DFT results

compound & space group & system & functional & remark & vertical emission energy if radiative (hole capture at charge 0) [eV] \\
\hline
monoclinic HfO2 & P21/c & (Zr_Hf + H_i) complex, spin-polarized, total moment 0 μB at charge state +1 and 1 μB at charge state 0 & DFT (r2SCAN) & one charge is never the lowest (negative U); the host also self-traps holes; such energies were too low in their lab check & 3.46 \\